HSE06 predicts that the Ti_{B} defect in c-boron nitride (remark: less sure for a partly filled d or f shell; the host's gap may be too narrow; this method missed its lab check) has a (+/0) defect level above the top of the valence band of 3.25 eV, a (+/0) defect level below the bottom of the conduction band of 2.54 eV, a (0/−) defect level above the top of the valence band of 5.43 eV and a (0/−) defect level below the bottom of the conduction band of 0.36 eV.
rev-vdW-DF2 on r²SCAN+rVV10 geometries gives Ta adatom on freestanding h-BN monolayer with a one-ring, six-atom pore, 6 rim atoms each bonded to one H (remark: the same calculation in r2SCAN+rVV10 missed its lab check; a lower state that displaces an atom of the sheet isn't counted) an E_bind at the most favourable binding site, free-atom reference, positive when bound of 1.55 eV and a most favorable site energy, adatom on the perfect sheet as reference of -0.88 eV.
r²SCAN+rVV10 predicts that a Hf atom (bonded to 4 N, and to 3 N of the surface) of intact adsorbed Hf(NMe2)4 on bare β-Si₃N₄ (0001) surface (surface coverage 0.67 nm⁻²) (remark: the surface is metastable, as it has a lower form; partly dissociated, with a bond stretched by over 18%) has a shortest Hf–N bond of 2.11 Å, a longest Hf–N bond of 2.48 Å, a shortest Hf–N_surf bond distance of 2.33 Å, a length of the longest bond from hafnium to surface nitrogen of 2.39 Å and a z coordinate relative to the highest non-hydrogen atom of the slab without adsorbate of 1.1 Å.
TASK on r²SCAN geometries gives In₂O₃ (Ia-3) doped with zirconium to 9.5×10²⁰ cm⁻³ (3.12% of the indium sites) (charge-neutral periodic doping, site bonded to 6 oxygen atoms, cell fixed to the undoped r2SCAN lattice, dopant site symmetry 2, no spin-orbit interaction) (remark: not checked against measurements; another form is close in energy, and other methods may prefer it) a doped-to-undoped band velocity ratio at the Fermi surface, corrected for supercell band folding of 0.98, a band-unfolding weight on the Fermi surface of 98 %, a Zr-projected weight of the band at E_F of 0.4 % and a host band weight on the substitution site before doping (at the Fermi surface) of 1.7 %.
PBEsol + Kubo-Greenwood predicts that randomly placed Si atoms on Ti sites in TiC in Fm-3m (5.8 per 100 lattice sites, or 12% of the Ti sites, atoms at rest, averaged over directions) (remark: not checked against measurements; the extrapolation to zero broadening is over 20% unsure; may be somewhat high, as the method gives the perfect crystal a resistivity too; functionals differ widely on it) has a ρ_res of 32.0 μΩ-cm and a specific residual resistivity of the defects ρ_0/c of 5.5 μΩ cm per % of sites.
PBEsol ΔSCF on r²SCAN+rVV10 geometries predicts that a C atom (bonded to O and 2 F) of gaseous carbonyl fluoride (COF2) (isolated molecule) has a C 1s binding energy (referenced to the vacuum level, calibrated to one measured line) of 299.25 eV and a carbon 1s core-electron binding energy shift (ΔCEBE) from C bonded to 4 H in gaseous CH₄ of 8.41 eV.
B2GP-PLYP-D3(BJ)//ωB97X-D3(BJ) gives the gas-phase dissociative electron attachment e⁻ + SiH2Et2 → SiH2Et⁻ + C2H5 (remark: not checked against measurements) a thermochemical reaction threshold ΔE(0 K) of 2.48 eV.
rev-vdW-DF2//PBE0-D3(BJ) gives the gas-phase reaction SiI3N(CH3)2 → CH3NCH2 + SiHI3 (remark: not checked against measurements) a ΔH_rxn at 298 K of 151.6 kJ/mol.
ωB97M-V//r²SCAN+rVV10 predicts that pyridine adsorbed on hydroxylated monoclinic HfO2(001), with 7.6 bridging OH per nm² (adsorbed without dissociation, 0.95/nm²) (remark: not checked against measurements) has an adsorption energy E_ads (negative = exothermic) of -1.14 eV.
BEEF-vdW on rev-vdW-DF2 geometries gives an ordered monolayer of the sulfonic acid C12H26O3S (R-SO3H → RSO3* + ½ H2, R = dodecyl) on bare W(110) (4.04 molecules per nm², 2 per cell) (remark: not checked against measurements) a reaction energy per molecule relative to the uncoated surface and gas-phase molecules (negative = favorable) of -2.84 eV and a work function Φ of the uncoated substrate of 5.07 eV.
r2SCAN predicts that (111) cleavage through a layer of substitutional Fe on Cu sites in copper in Fm3̄m (Fe areal density 4.52 nm⁻², i.e. 1 per 4 in-plane primitive cells, uncharged cell, interlayer spacing 2.06 Å at the cut) (remark: not checked against measurements) has a change in the work of rigid separation from the pure host value, per iron atom of 0.11 eV, an ideal cleavage strength (rigid separation) of 22.4 GPa and a relative change in peak traction with respect to the pure crystal of 0.7 %.
RPBE-D3//r²SCAN+rVV10 predicts that Pt(MeCp)Me3 adsorbed on fluorinated α-Al2O3(0001), with 15.3 bridging F per nm² (adsorbed without dissociation, 0.73/nm²) (remark: not checked against measurements) has an adsorption energy E_ads (negative = exothermic) of -0.51 eV.
CCSD(T)//ωB97X-D3(BJ) gives the gas-phase dissociative ionization e⁻ + CF3COMe → CF3C(O)CH2 + H⁺ + 2 e⁻ (parent molecule: 1,1,1-trifluoroacetone) a thermochemical reaction threshold ΔE(0 K) of 17.70 eV.
PBEsol ΔSCF on r²SCAN+rVV10 geometries gives a surface Zr atom (bonded to 6 O, and to O of the adsorbate; 1.6 Å below the adsorbate-free surface's top heavy atom) beside reacted BuPO3H2 (split into C4H10O3P (on Zr) and H (on O)) on hydroxylated m-ZrO₂(1̄11) at a bridging OH coverage of 4.5 nm⁻² (surface coverage 0.75 nm⁻²) (remark: its lab check passed, but had no case like this; other products may be lower; less sure for a transition metal in a compound) a zirconium 3d5/2 core-electron binding energy shift (ΔCEBE) from the same level in the substrate of -0.21 eV.
ωB97M-V/SMD//B3LYP-D4 predicts that the aqueous cleavage of the Si-O bond of Si-OH at a corner of the cage Si4O6, whose other corners bear H (a cluster model of SiO2) by F⁻ (3 further explicit waters, etchant at 1 mol/L, associative path) (remark: this method missed its lab check) has a Gibbs energy change ΔG for forming the prereaction complex from the separated reactants at 25 °C of 12.9 kJ/mol, a G(TS1) − G(separated reactants) for Si–F formation at 25 °C of 32.2 kJ/mol, a relative free energy ΔG of the adduct IM1 at 25 °C (separated reactants taken as zero) of -1.9 kJ/mol, a Gibbs free energy of TS2 (Si–O bond formation) relative to the separated reactants at 25 °C of 17.8 kJ/mol, a ΔG of the second intermediate vs. separated reactants (adduct, 25 °C) of 11.0 kJ/mol and a G(TS3, 3 H transfers) − ΣG(isolated reactants) at 25 °C of 46.6 kJ/mol.
rev-vdW-DF2 predicts that the surface reaction CHOH(a) → CH(a) + OH(a) over Ni-terminated Ni₂Si(100) (δ phase, axes b < a < c) (remark: this method missed its lab check) has a forward activation barrier from the adsorbed reactant of 0.94 eV.
r²SCAN+rVV10 gives atomic Cl adsorbed on α-cristobalite SiO2(101) with 4.9 Si-CH3 per nm² (coverage of 0.61 nm⁻²) (remark: at best metastable, as a reacted form is lower in r2SCAN+rVV10) a min. d(Cl–H), adsorbate Cl to surface H of 1.73 Å.
r²SCAN+rVV10 gives single Ni atom on freestanding 1T-PtSe₂ monolayer with one Se vacancy in the top Se layer (adsorption site on approach from below) a Bader partial charge of nickel of 0.38 e, a Hirshfeld spin population of Ni, N↑ − N↓ of 0.29 μ_B, a total magnetic moment of 0 μ_B, a shortest nickel–platinum distance of 2.31 Å and a shortest nickel–selenium distance of 2.49 Å.
scalar-relativistic LDA gives an isolated pair of neutral Ar and Tc atoms (lowest electronic state found, classical scattering by the repulsive part of the potential, by centre-of-mass energy) (remark: not checked against measurements) a momentum-transfer cross section at 100 eV of 3.89 Å², a momentum-transfer cross section at 300 eV of 2.40 Å², a momentum-transfer cross section at 1000 eV of 1.26 Å² and a momentum-transfer cross section at 3000 eV of 0.611 Å².
optB88-vdW//rev-vdW-DF2 gives the reaction Al(CH2CHCH2)(N(CH3)2)* → Al(CH2CHCH2)* + N(CH3)2* on Al/Ni-terminated NiAl(110) (remark: this method puts whole depositions too far uphill) a reaction energy for separately adsorbed reactants and products of 0.84 eV.
rev-vdW-DF2 predicts that the reaction CH3C(CH2)CH3* → CH3C(CH2)CH2* + H* on N-terminated ε-TaN(10-11) (remark: this method missed its lab check) has a forward activation barrier from the adsorbed reactant of 0.59 eV and a transition-state energy relative to the gas-phase reactant of -1.33 eV.
rev-vdW-DF2 predicts that CHCHCC adsorbed on Al/Co-terminated CoAl(110) (remark: this method missed its lab check) has a formation energy relative to CH₄(g) and H₂(g) of 4.84 eV.
HISS predicts that H interstitial in 1:2:1 (In:Ga:Zn) amorphous In-Ga-Zn oxide (simulation cell of 171 atoms, sample ID 1) (remark: a learned potential made the glass; not checked against measurements) has an E_c − E(+1/-1) between the ground-state sites of the two charge states (q = -1: hydride only) of -0.30 eV and an E_CBM − ε(+1/-1), each charge state in its own ground-state site of -0.30 eV.
CCSD(T)//PBE0-D3(BJ) predicts that the gas-phase reaction IrCl(PF3)2 + NH3 → Ir(NH2)(PF3)2 + HCl (remark: not checked against measurements) has a heat of reaction at 298 K (ΔH, negative if exothermic) of 52.5 kJ/mol.
optB88-vdW//rev-vdW-DF2 gives HI surface species on a TaSi₂(101̄2) slab with silicon termination (remark: the same calculation in rev-vdW-DF2 missed its lab check) an E_ads (negative if bound) of -0.38 eV.
rev-vdW-DF2 gives the surface reaction CH₃N_ads → CH₂N_ads + H_ads on CoSi(100), Co/Si termination a length of the breaking C-H bond in the transition state of 1.73 Å, an imaginary frequency of the transition state (magnitude, rigid slab) of 565 1/cm, a q_ads(TS), net Bader charge of -1.24 e and a zero-point energy contribution to the forward activation barrier of -0.14 eV.
rev-vdW-DF2 gives HF adsorbed on clean tetragonal W₂N(001) (β-Mo₂N type) (coverage 0.68 per nm², reacted: split into F (on W) and H (on W), 1 F-H bond opened) (remark: the same calculation in r2SCAN+rVV10 missed its lab check; the surface is metastable, as it has a lower form; other products may be lower) a reactive adsorption energy relative to the gas-phase molecule (negative = exothermic) of -2.36 eV.
r²SCAN+rVV10 gives the etch step CF4(g) → CF3 (on 1 Ir and 1 O) + F (on 1 Ir) (CF4 breaking its C-F bond) on IrO₂ (110) surface, no adsorbates (1.20 nm² supercell) (remark: not checked against measurements) an initial-state adsorption energy E_ads (negative values indicate binding) of -0.62 eV and a reaction energy ΔE_r from the isolated reactants to the product of -2.41 eV.
r²SCAN-D4//ωB97X-D3(BJ) gives the gas-phase ion-pair formation e⁻ + P(SiH3)3 → P(SiH3)2⁻ + SiH3⁺ + e⁻ (remark: not checked against measurements) a thermochemical reaction threshold ΔE(0 K) of 8.99 eV.
HSE06 + Boltzmann transport with a constant mean free path gives Ca₃Hg₂ in P4/mbm (after r2SCAN structural relaxation) (remark: the same calculation in r2SCAN missed its lab check) an ordinary Hall effect (OHE) coefficient in a weak a-axis magnetic field at 295 K (negative for electrons) of -1.22 ×10⁻¹⁰ m³/C, an ordinary part of the weak-field Hall coefficient at 295 K for H//c (R_H < 0 if electron-like) of 4.50 ×10⁻¹⁰ m³/C and a direction-averaged ordinary low-field Hall coefficient R_H at 295 K (negative for electrons) of 0.689 ×10⁻¹⁰ m³/C.
binary-encounter-Bethe (BEB) theory on Hartree-Fock orbitals with an ωB97M-V threshold predicts that gaseous AsCl2(OEt) (name: dichloro(ethoxy)arsine) (remark: not checked against measurements) has a total electron impact ionisation cross-section at 100 eV of 15.3 Å², a total electron impact ionisation cross-section at 200 eV of 12.1 Å², a total electron impact ionisation cross-section at 500 eV of 7.07 Å² and a total electron impact ionisation cross-section at 1000 eV of 4.28 Å².
r²SCAN+rVV10 gives wurtzite GaN with Mg on 8.33% of the cation sites and Ta on 4.17% of the cation sites (stress-free, one quasi-random Ga42Mg4Ta2N48 cell) (remark: this method missed its lab check) a high-frequency dielectric constant perpendicular to the c axis of 5.44 and an ε_∞,∥ of 5.62.